DFT results

Al(001) in contact with LiAlO₂(100) | r2SCAN+rVV10 | interfacial distance: 2.18 angstrom
TaON (space group C2/m), interstitial O | r2SCAN with HSE06 band edges | zero-phonon energy for hole capture at a centre of charge +1: 1.74 eV
Ba₃Mg₂Cu₂Sb₄ (space group P-3m1), mobile holes (h⁺) | r2SCAN + spin-orbit coupling (remark: The undoped crystal's own electrons and holes change the coefficient by 10 μV/K or more up to 10¹⁹ per cm³ at 600 K and up to 10¹⁹ at 900 K, and the second set's often at heavier doping and lower temperature too. Those values hang on the gap, and on giving electrons and holes the same relaxation time. r2SCAN usually makes a gap too narrow. HSE06 gives these bands a gap of 0.56 eV) | maximum S²σ/τ at 300 K for abs(S) ≥ 100 μV/K: 2.3 ×10¹⁰ W/(m K² s)
LaIr₂Ga₅ (space group Immm), 193Ir Mössbauer spectrum | r2SCAN meta-GGA | QS(Ir): -1.15 mm/s | Vzz at the Ir nucleus: -7.43 ×10²¹ V/m² | Ir quadrupolar asymmetry parameter ηQ: 0.09